Simulation summary

diffusion of Mg along the (10-11)[1-210] symmetric tilt GB in hcp Ru was studied in RPBE (remark: the same calculation in r2SCAN missed its lab check), where its excess energy of Mg on a substitutional site over the most favorable Mg configuration there equals 0.00 eV and its energy of the Mg–vacancy complex on Ru sites above the most stable Mg configuration there equals 1.45 eV.